First-principles data

* amorphous InGaZnO4, In atom (with a share of the trapped electrons; neighbours O at 2.17, 2.19, 2.26, 2.30 and 2.31 Å; nearest metal In at 2.97 Å; 3.21 Å from the defect) at interstitial H (charge -1; as a hydroxyl; nearest metals Ga at 2.5 Å, Ga at 2.5 Å, Ga at 2.8 Å, Ga at 2.9 Å and In at 3.0 Å): LAK on r²SCAN geometries (remark: such values missed their lab check, which had only other elements; a learned potential made the glass; metals trap two of the electrons, and in HSE06 such forms are almost never as stable as charge +1; includes a lasting rearrangement of the glass) ¹¹⁵In quadrupolar coupling constant C_Q 126 MHz, EFG asymmetry parameter η 0.24